Calculated properties

Compound  System  Theory  Remark  E_des of the gaseous product [eV]
silanol-terminated alpha-cristobalite SiO2 (101) surface, 4.9 OH nm⁻², all single silanols  etch step (*O)2(*S)SiF + HF(g) + H2O(g) → (*O)(*S)SiF2 + *OH + H2O(g) (HF breaking the Si-O back bond, with H2O as the proton's relay; S in place of one of the site's O neighbours), 1.63 nm² surface cell  ωB97M-V//r²SCAN+rVV10 with a CCSD(T) cluster correction  not checked against measurements; a better way to the gas may need less  0.37